{"compound": "AuGeAs2Te5", "space_group": "P2/m", "method": "r²SCAN+rVV10", "ρ [g/cc]": 6.73, "E_compound − E_competing phases [meV atom⁻¹]": 58, "cohesion energy [eV atom⁻¹]": 2.93}
{"compound": "RbAuTe", "space_group": "#51", "method": "r²SCAN+rVV10", "DOS effective mass of electrons mde [m_e]": 0.58, "m*e along the lightest axis [m_e]": 0.20, "effective electron mass mn* in the direction of largest mass [m_e]": 0.87, "vertical energy gap from the conduction band edge to the next band up [eV]": 1.07, "DOS effective mass md* for holes [m_e]": 0.75, "effective hole mass mh* along the direction of smallest mass [m_e]": 0.54}
{"compound": "CaSbS2Br", "space_group": "#62", "method": "r²SCAN+rVV10", "ρ [g/cc]": 4.03, "E_compound − E_competing phases [meV atom⁻¹]": 21, "cohesion energy [eV atom⁻¹]": 3.85}
{"compound": "Sb(NH2)Se", "space_group": "Immm", "method": "r²SCAN+rVV10", "cell volume per atom [A^3/atom]": 16.4}